ScTaN2O in P4mm; DFT (LDA) (remark: doubtful); hole effective mass (harmonic mean over directions): 0.553 m_0
Ruddlesden-Popper strontium orthotitanate, +4.5% shear strain between [110] and [001]; SCAN (remark: doubtful); hole effective mass (harmonic mean over directions): 1.525 m_0
Ir2SbAsS2 in P21, +4.5% shear strain between [100] and [010]; DFT-HSE06 (remark: doubtful); hole effective mass (harmonic mean over directions): 0.408 m_0
MnCd7SeTe7 in Pmm2; DFT-PBEsol; hole effective mass (harmonic mean over directions): 0.138 m_0; maximum atom-resolved spin moment: 4.235 Bohr magnetons